Simulation summary

PET-OMAD-S (machine-learned potential) run on Zr3Pd4Sb4 (I-42m) finished: C44 = 45.04 GPa, Poisson's ratio from the Hill-averaged bulk and shear moduli = 0.330, longitudinal wave velocity of the polycrystalline aggregate = 4.439 km s⁻¹, shear sound speed (polycrystalline) = 2.239 km s⁻¹, θD from the mean sound velocity = 265.3 K
DFT-PBEsol run on Ga3AlPSb3 (Cm, monoclinic) finished: lowest zone-centre optic mode frequency (negative when imaginary) = 45.88 cm^-1
PET-OMat-S (machine-learned potential) run on Nb2FePtSn2 (I-42d, tetragonal) finished: C44 = 62.07 GPa, Poisson's ratio from the Hill-averaged bulk and shear moduli = 0.329, longitudinal wave velocity of the polycrystalline aggregate = 5.113 km s⁻¹, shear sound speed (polycrystalline) = 2.581 km s⁻¹, θD from the mean sound velocity = 321.5 K
HLE17 run on ZnCd2HgS4 (P-42m, tetragonal) finished: CBM effective mass = 0.19 m_e
hybrid DFT (HSE06) run on B7N4P3 (I-4m2, tetragonal), at p = 1.5 GPa finished: calculated minimum direct band gap = 1.655 eV
HISS run on Pb5SSe2Te2 (R3m, rhombohedral) finished: CBM effective mass = 0.15 m_e
DFT (LDA) run on CdSiN2 (I-42d, tetragonal), (001)-plane biaxial strain: +2.4% finished: mean atomic volume = 12 Å3/atom
PBEsol+DMFT run on VNi (Pm-3m) finished: largest lasting magnetic moment of any d shell in the paramagnetic regime = 0.864 μB, largest instantaneous d-shell moment m_inst = 2.103 μB, QP mass enhancement = 1.797
HSE03 run on Ti4ZnInC2 (P-6m2) finished: calculated VBM–CBM gap = 0.0 eV
r²SCAN+D3(BJ) run on Hf2ZrTe4SSe (Cm, monoclinic) finished: DOS near EF (about ±0.4 eV) = 0.192 states/eV per atom, alloy formation enthalpy from the Cm parent compounds Hf2ZrS5Se and Hf2ZrTe5Se = 10.37 meV/atom
PBEsol+D3(BJ) run on Li4SO3H4 (Pm) finished: formation enthalpy = -1.5 eV per atom
DFT-PBEsol run on CaAuLi (Imm2, orthorhombic), at p = 1.5 GPa finished: DOS near EF (about ±0.2 eV) = 0.474 states/eV per atom